- pristine Mo(110), ordered monolayer of the phosphonic acid C11H25O4P (R-PO(OH)2 → RPO3H* + ½ H2, R = 11-hydroxyundecyl), 3.58 molecules per nm², 1 per cell: rev-vdW-DF2 (remark: this kind of calculation missed its lab check; such changes were mostly too negative) work function shift relative to the uncoated surface -2.49 eV